Rb2NdScSe4 (R3m) by r2SCAN+rVV10 -> density 4.70 g/cm³, energy above competing phases 36 meV/atom
Ti₂Fe₃Si (R3̄m) by r2SCAN -> magnetic moment 0.68 μB/atom